Calculated properties

crystal; symmetry; system; functional; result
ordered PbGe0.5Si0.5; Pmm2; -; LDA; DOS within ~0.4 eV of EF 0.362 states/eV per atom
ordered GaP0.125As0.875; Pm; Ga-site Sn (Sn_Ga) (site 5 of 8), dopant: Sn, 6.25%; PBE; "cell length a 7.062 Å; unit cell dimension b 4.095 Å; unit-cell edge length c 13.46 Å; doped-site bond distance d_avg, averaged over the 4 nearest neighbours 2.630 Å; ΔV_atom/V_atom 2.680 %"